Simulation summary

Th$_2$Cd in I4/mcm
functional: PBEsol
volume: 28.4 Å³/atom